First-principles data

When O_i–H_i in zinc-blende Si0.5Ge0.5 (F-43m) (an ordered alloy, charge -1, atom: O with 1 Si at 1.64 Å and 1 Ge at 1.83 Å, part of the defect) is calculated with HSE06 ΔSCF on r²SCAN geometries (remark: such values missed their lab check; one k-point can split like atoms by about 0.3 eV), the O 1s core-level binding energy shift relative to interstitial O in charge state 0 is -0.50 eV. When an O atom (neighbours Ga at 1.81 Å (which has 4 O), In at 2.06 Å (6 O), In at 2.30 Å (6 O); 2.9 Å from the defect) at an O vacancy (charge 0; the missing O was bonded to 1 In and 2 Ga; nearest metals Ga at 1.6 Å, In at 2.2 Å, Ga at 3.1 Å, Ga at 3.7 Å and In at 3.8 Å) in amorphous InGaO_x (In/Ga = 1/1) is calculated with r²SCAN ΔSCF (remark: not checked against measurements; a learned potential made the glass), the O 1s core-level binding energy shift relative to the O average in the defect-free film is 0.07 eV.